First-principles data

- intermetallic LaMg2Ga2 in I4/mmm: r2SCAN average Bader charge of La 1.41 e, average Bader charge of Mg 1.40 e, average Bader charge of Ga -2.11 e
- Y2CoGa3 in Cm: r2SCAN average Bader charge of Y 1.60 e, average Bader charge of Co -0.74 e, average Bader charge of Ga -0.82 e
- Bi4Sr12PN3 in Im-3m: r2SCAN+rVV10 average Bader charge of Sr 1.36 e, average Bader charge of Bi -2.04 e, average Bader charge of P -2.06 e, average Bader charge of N -2.05 e
- Cu3Te2S2 in C2/m: r2SCAN average Bader charge of Cu 0.50 e, average Bader charge of Te 0.04 e, average Bader charge of S -0.79 e
- cesium thallium actinium iodide CsTl2AcI6 in R3: r2SCAN+rVV10 average Bader charge of Cs 0.84 e, average Bader charge of Tl 0.60 e, average Bader charge of Ac 2.05 e, average Bader charge of I -0.68 e
- intermetallic Sc3ZrPd4 in R-3m: r2SCAN average Bader charge of Sc 1.60 e, average Bader charge of Zr 1.62 e, average Bader charge of Pd -1.60 e
- lanthanum vanadium zinc nitride La2VZnN in P4/mmm: r2SCAN average Bader charge of La 1.27 e, average Bader charge of V 0.40 e, average Bader charge of Zn -1.13 e, average Bader charge of N -1.81 e
- CsHoMgCl6 in P312: r2SCAN+rVV10 average Bader charge of Cs 0.90 e, average Bader charge of Ho 2.13 e, average Bader charge of Mg 1.74 e, average Bader charge of Cl -0.80 e
- intermetallic Sc3Ni2Ru in P4/mmm: r2SCAN average Bader charge of Sc 1.48 e, average Bader charge of Ni -1.39 e, average Bader charge of Ru -1.66 e
- Y3Pd4Sn4 in Immm: r2SCAN average Bader charge of Y 1.69 e, average Bader charge of Pd -0.91 e, average Bader charge of Sn -0.36 e
- LaVO2(IO3)4·H2O in P21: r2SCAN average Bader charge of La 2.35 e, average Bader charge of V 2.29 e, average Bader charge of H 0.63 e, average Bader charge of I 2.72 e, average Bader charge of O -1.12 e
- AuSbSe in C2/c: r2SCAN+rVV10 average Bader charge of Au -0.27 e, average Bader charge of Sb 0.69 e, average Bader charge of Se -0.42 e
- Mg4RhCu in I422: r2SCAN average Bader charge of Mg 1.39 e, average Bader charge of Rh -3.67 e, average Bader charge of Cu -1.88 e
- niobium phosphide Nb3P2 in Pnma: r2SCAN average Bader charge of Nb 1.00 e, average Bader charge of P -1.50 e
- CuAs2Se in P3m1: r2SCAN+rVV10 average Bader charge of Cu 0.41 e, average Bader charge of As 0.06 e, average Bader charge of Se -0.52 e
- InRbAs2O7 in P-1: r2SCAN average Bader charge of Rb 0.90 e, average Bader charge of In 2.10 e, average Bader charge of As 2.83 e, average Bader charge of O -1.24 e
- Cu2TeSeS2 in Cmc21: r2SCAN average Bader charge of Cu 0.54 e, average Bader charge of Te 0.87 e, average Bader charge of Se -0.53 e, average Bader charge of S -0.71 e
- YMg4Pd in Pmma: r2SCAN average Bader charge of Y 1.32 e, average Bader charge of Mg 0.78 e, average Bader charge of Pd -4.20 e
- La2Y3N4 in C2/m: r2SCAN average Bader charge of La 1.25 e, average Bader charge of Y 1.73 e, average Bader charge of N -1.93 e
- Rb2CsGe2Br7 in C2/m: r2SCAN+rVV10 average Bader charge of Cs 0.87 e, average Bader charge of Rb 0.87 e, average Bader charge of Ge 0.99 e, average Bader charge of Br -0.65 e
- barium cobalt osmium oxide BaCoOsO6 in P312: r2SCAN+U average Bader charge of Ba 1.71 e, average Bader charge of Co 1.56 e, average Bader charge of Os 2.71 e, average Bader charge of O -1.00 e
- intermetallic ZrNi4Al3 in R-3m: r2SCAN average Bader charge of Zr 1.61 e, average Bader charge of Ni -1.75 e, average Bader charge of Al 1.80 e
- MnPd2Ag in P4/mmm: r2SCAN average Bader charge of Mn 0.93 e, average Bader charge of Pd -0.43 e, average Bader charge of Ag -0.06 e
- Cr2RhIr in Pmm2: r2SCAN average Bader charge of Cr 0.90 e, average Bader charge of Rh -0.73 e, average Bader charge of Ir -1.06 e
- NbO2F in Ima2: r2SCAN average Bader charge of Nb 2.96 e, average Bader charge of O -1.10 e, average Bader charge of F -0.75 e
- Pd2RhO4 in C2/m: r2SCAN average Bader charge of Pd 0.89 e, average Bader charge of Rh 1.64 e, average Bader charge of O -0.85 e
- Al2AsO7H3 in C2/m: r2SCAN average Bader charge of Al 2.60 e, average Bader charge of H 0.63 e, average Bader charge of As 2.94 e, average Bader charge of O -1.44 e
- C15H14F2N2Si in P-1: r2SCAN+rVV10 average Bader charge of N -0.58 e, average Bader charge of H 0.06 e, average Bader charge of Si 3.12 e, average Bader charge of C -0.07 e, average Bader charge of F -0.88 e
- strontium dysprosium sulfide SrDy2S4 in Pnma: r2SCAN average Bader charge of Sr 1.56 e, average Bader charge of Dy 1.97 e, average Bader charge of S -1.38 e
- intermetallic SrIn6Ga2 in P4/mmm: r2SCAN average Bader charge of Sr 1.38 e, average Bader charge of In -0.04 e, average Bader charge of Ga -0.58 e
- cobalt thorium chloride CoTh6Cl15 in Im-3m: r2SCAN+rVV10 average Bader charge of Co -2.46 e, average Bader charge of Th 2.18 e, average Bader charge of Cl -0.71 e
- intermetallic Ti5Au2Al in I4/mmm: r2SCAN average Bader charge of Ti 0.72 e, average Bader charge of Au -1.24 e, average Bader charge of Al -1.13 e